With r2SCAN+rVV10, we obtain for La$_6$SiSb$_2$S$_3$ [C2/m, #12] a La 5d partial density of states at the Fermi level per eV per La atom of 0.53, a La 4f partial density of states at the Fermi level per eV per La atom of 0.083, a Si 3p partial density of states at the Fermi level per eV per Si atom of 0.15, a Sb 5s partial density of states at the Fermi level per eV per Sb atom of 0.001, a Sb 5p partial density of states at the Fermi level per eV per Sb atom of 0.10 and a S 3p partial density of states at the Fermi level per eV per S atom of 0.048.
Calculations on RhPd$_3$Sb$_2$ [Ibam, #72] with DFT (r2SCAN) yield a Rh 4d partial density of states at the Fermi level per eV per Rh atom of 0.53, a Pd 4d partial density of states at the Fermi level per eV per Pd atom of 0.27, a Sb 5s partial density of states at the Fermi level per eV per Sb atom of 0.043 and a Sb 5p partial density of states at the Fermi level per eV per Sb atom of 0.46.
With DFT (r2SCAN), we obtain for Fe$_3$Zn$_2$ [P$\bar{1}$, #2] a Fe 3d partial density of states at the Fermi level per eV per Fe atom of 0.49 and a Zn 3d partial density of states at the Fermi level per eV per Zn atom of 0.013.
With DFT (r2SCAN), we obtain for TiAu3Al2 [P63/mmc] a Ti 3d partial density of states at the Fermi level per eV per Ti atom of 1.71, an Au 5d partial density of states at the Fermi level per eV per Au atom of 0.098 and an Al 3p partial density of states at the Fermi level per eV per Al atom of 0.26.
With DFT (r2SCAN), we obtain for Ti$_2$Rh$_9$Pd [P4/mmm, #123] a Ti 3d partial density of states at the Fermi level per eV per Ti atom of 0.39, a Rh 4d partial density of states at the Fermi level per eV per Rh atom of 0.85 and a Pd 4d partial density of states at the Fermi level per eV per Pd atom of 0.94.
Calculations on Sr$_2$Au$_5$Zn$_5$ [Pmmm, #47] with DFT (r2SCAN) yield a Sr 4d partial density of states at the Fermi level per eV per Sr atom of 0.54, an Au 5d partial density of states at the Fermi level per eV per Au atom of 0.065 and a Zn 3d partial density of states at the Fermi level per eV per Zn atom of 0.007.
Calculations on Ca3Pt2Zn2P4 [P-3m1] with DFT (r2SCAN) yield a Ca 3d partial density of states at the Fermi level per eV per Ca atom of 0.13, a Pt 5d partial density of states at the Fermi level per eV per Pt atom of 0.42, a Zn 3d partial density of states at the Fermi level per eV per Zn atom of 0.001 and a P 3p partial density of states at the Fermi level per eV per P atom of 0.27.
With DFT (r2SCAN), we obtain for Ca$_2$Au$_3$Ga [Fmmm, #69] a Ca 3d partial density of states at the Fermi level per eV per Ca atom of 0.35, an Au 5d partial density of states at the Fermi level per eV per Au atom of 0.074, a Ga 4s partial density of states at the Fermi level per eV per Ga atom of 0.054 and a Ga 4p partial density of states at the Fermi level per eV per Ga atom of 0.99.